Computed values

Calculations on the reaction AlH3F* → AlH2F* + H* on Al-terminated γ-TiAl(110) with r2SCAN+rVV10//rev-vdW-DF2 (remark: this method puts whole depositions too far uphill; a bond is so stretched that an adsorbate may be little more than its pieces; the slab's lower magnetic state isn't used) yield a ΔE_rxn (species adsorbed separately) of -0.18 eV.

With r2SCAN on r2SCAN+rVV10 geometries, we obtain for the reaction Ca-O + H2O → Ca-OH + H-O of one molecule with one Ca-O bond in amorphous CaMgSi2O6 (mean over 3 typical bonds) (remark: the same calculation in r2SCAN+rVV10 missed its lab check on reaction energies; a learned potential made the glass; the search is unsure in glasses with a metal; many such bonds gave no path; at some sites the attacked bond doesn't fully break) an overall reaction energy from the free gas molecule and guest-free glass to the product (negative if downhill) of 0.65 eV.

With optB88-vdW//r2SCAN+rVV10, we obtain for the reaction WF6 → WF6* (between the inhibitors) at a full inhibitor layer of acetylacetone (enol) (bound by Hacac → C5H7O2* + ½ H2; 3.4 per nm²), less one molecule per cell, on TiN(100) (clean surface) (1.78 nm² supercell) (remark: not checked against measurements) a ΔE_rxn (separated reactants → adsorbed products) of -2.11 eV.

With r2SCAN+rVV10//rev-vdW-DF2, we obtain for surface reaction Ir(CH3NC(CH3)NCH2)(CO)2* = Ir(CO)2* + CH3NC(CH3)NCH2* at Ir(111) (remark: this method puts whole depositions too far uphill) a ΔE_rxn (species adsorbed separately) of -0.11 eV.

With RPBE//rev-vdW-DF2, we obtain for HCHO(ads) → HCO(ads) + H(ads) on Si-terminated Mo3Si(110) (remark: not checked against measurements) a ΔE_rxn (species adsorbed separately) of 0.54 eV.

Calculations on the reaction Al(Me-amd)I2* → Al(Me-amd)I* + I* on Al-terminated θ-CuAl2(001) (Me-amd: N,N'-dimethylacetamidinate) with rev-vdW-DF2 (remark: this method puts whole depositions too far uphill) yield a ΔE_rxn (species adsorbed separately) of -0.10 eV.

Calculations on the reaction HCOOH* → COOH* + H* on Rh(111) precovered with 9.9 CO per nm² (1.01 nm² cell) with RPBE//rev-vdW-DF2 (remark: not checked against measurements) yield a ΔE_rxn (species adsorbed separately) of 0.69 eV.

Calculations on the reaction [C5H7O2]* + HfCl4 → Cl* + [C5H7O2]HfCl3* at a full inhibitor layer of acetylacetone (enol) (bound by Hacac + OH* → C5H7O2* + H2O; 3.3 per nm²) on amorphous HfO2 with 6.7 OH per nm² (1.19 nm² cell) with HSE06-D3(BJ)//r2SCAN+rVV10 (remark: not checked against measurements; in the adsorbed product the ligand only bridges to the surface; one patch of a glass that a learned potential made) yield a ΔE_rxn (separated reactants → adsorbed products) of -2.03 eV.

Calculations on the reaction SiMe3(NMe2) → C5H14NSi* + H* (by C-H scission; SiMe3(NMe2) = (dimethylamino)trimethylsilane) on bare W(110) (1.13 nm² cell) with optB88-vdW//r2SCAN+rVV10 (remark: not checked against measurements) yield a reaction energy to the adsorbed products relative to the separated reactants (annealed surface) of -2.03 eV.

With HSE06-D3(BJ)//r2SCAN+rVV10, we obtain for the etch step *Al + *OH + HCl(g) + H2O(g) → *Al-Cl + H2O(g) + H2O(g) (HCl turning OH into H2O, with H2O as the proton's relay) on amorphous Al2O3 with 7.2 OH per nm² (1.11 nm² cell) (remark: not checked against measurements; one patch of a glass that a learned potential made; other bonds change too; the surface is metastable, as it has a lower form) an overall reaction energy, separated reactants to separated products of -0.54 eV, a reaction energy before product desorption, relative to the separated reactants of -1.65 eV and an energy change on desorption of both gaseous products of 1.12 eV.

Calculations on the etch step (*N)2SiF2 + H2O(g) → (*N)SiF2(OH) + *NH (H2O breaking the Si-N back bond; once the site has reacted with 1 HF; the site also has a dative bond to *NH) on a-Si3N4 surface at coverages of 4.3 nm⁻² for NH2 and 4.3 nm⁻² for NH (at the Si that starts bonded to F at 1.64, F at 1.68, N at 1.86, N at 1.96 and N at 1.97 Å, whose 1.96 Å bond breaks, 1.16 nm² cell) with rev-vdW-DF2//r2SCAN+rVV10 (remark: not checked against measurements; one patch of a glass that a learned potential made; one site of one small amorphous model; other bonds change too; the surface is metastable, as it has a lower form) yield a reaction energy E_rxn of product formation at the best site located, referenced to infinitely separated reactants of -3.56 eV.

Calculations on CH3C(CH2)NH2(ads) → CH3C(CH2)NH(ads) + H(ads) on Si-terminated NiSi2(111) with rev-vdW-DF2 (remark: not checked against measurements) yield a ΔE_rxn (species adsorbed separately) of -0.32 eV.

Calculations on the reaction Ru(EtCp)(dmpd)* + O* → Ru(dmpd)* + cyclo[C(CH2CH3)(O)CHCHCHCH]* on Ru(10-15) (dmpd: 2,4-dimethylpentadienyl) with optB88-vdW//rev-vdW-DF2 (remark: this method puts whole depositions too far uphill) yield a ΔE_rxn (species adsorbed separately) of -0.31 eV.

Calculations on MoO(NH3)(OH)* dissociation to MoO(NH3)* + OH* on β-Mo2N(001) (Mo/N termination) with optB88-vdW//rev-vdW-DF2 (remark: this method puts whole depositions too far uphill) yield a ΔE_rxn (species adsorbed separately) of 0.89 eV.

Calculations on the reaction Pt(CH3)2(cod)* → Pt(CH3)2* + cod* on Si-terminated PtSi(011) (axes b < a < c) (cod: 1,5-cyclooctadiene) with optB88-vdW//rev-vdW-DF2 (remark: this method puts whole depositions too far uphill; a pose with a barely broken bond is lower) yield a ΔE_rxn (species adsorbed separately) of -0.87 eV.

With r2SCAN+rVV10//rev-vdW-DF2, we obtain for SiIOCH3(ads) → SiOCH3(ads) + I(ads) on Si-terminated NbSi2(10-12) (remark: not checked against measurements; the surface itself rearranges) a ΔE_rxn (species adsorbed separately) of -0.98 eV.